Simulation summary

| formula | symmetry | method | result |
|---|---|---|---|
| tetragonal Y5AuTe4 | I4/m, tetragonal | r2SCAN+rVV10 | Y 4d contribution to N(E_F) in states per eV per Y atom 0.41; Au 5d contribution to N(E_F) in states per eV per Au atom 0.045; Te 5s contribution to N(E_F) in states per eV per Te atom 0.005; Te 5p contribution to N(E_F) in states per eV per Te atom 0.049 |
| tetragonal MgSc4S5 | I4/m, tetragonal | r2SCAN meta-GGA | Sc 3d contribution to N(E_F) in states per eV per Sc atom 0.95; S 3p contribution to N(E_F) in states per eV per S atom 0.059 |
| hexagonal YTi5 | P-62m, hexagonal | r2SCAN meta-GGA | Y 4d contribution to N(E_F) in states per eV per Y atom 0.49; Ti 3d contribution to N(E_F) in states per eV per Ti atom 0.88 |
| orthorhombic LaPd5Ge2 | Immm, orthorhombic | r2SCAN meta-GGA | La 5d contribution to N(E_F) in states per eV per La atom 0.44; La 4f contribution to N(E_F) in states per eV per La atom 0.058; Pd 4d contribution to N(E_F) in states per eV per Pd atom 0.26; Ge 4s contribution to N(E_F) in states per eV per Ge atom 0.019; Ge 4p contribution to N(E_F) in states per eV per Ge atom 0.40 |
| hexagonal Sc2AlN | P63/mmc, hexagonal | r2SCAN meta-GGA | Sc 3d contribution to N(E_F) in states per eV per Sc atom 0.83; Al 3p contribution to N(E_F) in states per eV per Al atom 0.31; N 2p contribution to N(E_F) in states per eV per N atom 0.025 |
| orthorhombic PdAsS | Pmn21, orthorhombic | r2SCAN meta-GGA | Pd 4d contribution to N(E_F) in states per eV per Pd atom 0.61; As 4s contribution to N(E_F) in states per eV per As atom 0.15; As 4p contribution to N(E_F) in states per eV per As atom 0.35; S 3p contribution to N(E_F) in states per eV per S atom 0.45 |
| rhombohedral Zn2GaAl4 | R-3m, rhombohedral | r2SCAN meta-GGA | Zn 3d contribution to N(E_F) in states per eV per Zn atom 0.013; Ga 4s contribution to N(E_F) in states per eV per Ga atom 0.12; Ga 4p contribution to N(E_F) in states per eV per Ga atom 0.24; Al 3p contribution to N(E_F) in states per eV per Al atom 0.24 |
| Y3PtAl5 | P-62m | r2SCAN meta-GGA | Y 4d contribution to N(E_F) in states per eV per Y atom 0.44; Pt 5d contribution to N(E_F) in states per eV per Pt atom 0.097; Al 3p contribution to N(E_F) in states per eV per Al atom 0.15 |
| monoclinic Tl3NiCl6 | P21/c, monoclinic | r2SCAN+U+rVV10 | Tl 6s contribution to N(E_F) in states per eV per Tl atom 0.17; Tl 6p contribution to N(E_F) in states per eV per Tl atom 0.002; Ni 3d contribution to N(E_F) in states per eV per Ni atom 0.086; Cl 3p contribution to N(E_F) in states per eV per Cl atom 0.11 |
| orthorhombic Sr3Ca4 | Immm, orthorhombic | r2SCAN meta-GGA | Sr 4d contribution to N(E_F) in states per eV per Sr atom 0.98; Ca 3d contribution to N(E_F) in states per eV per Ca atom 0.64 |
| BaPdTlPb | Cmc21 | r2SCAN meta-GGA | Ba 5d contribution to N(E_F) in states per eV per Ba atom 0.36; Pd 4d contribution to N(E_F) in states per eV per Pd atom 0.23; Tl 6s contribution to N(E_F) in states per eV per Tl atom 0.076; Tl 6p contribution to N(E_F) in states per eV per Tl atom 0.40; Pb 6s contribution to N(E_F) in states per eV per Pb atom 0.049; Pb 6p contribution to N(E_F) in states per eV per Pb atom 0.60 |
| YCo2Al | Pmma | r2SCAN meta-GGA | Y 4d contribution to N(E_F) in states per eV per Y atom 0.57; Co 3d contribution to N(E_F) in states per eV per Co atom 0.75; Al 3p contribution to N(E_F) in states per eV per Al atom 0.25 |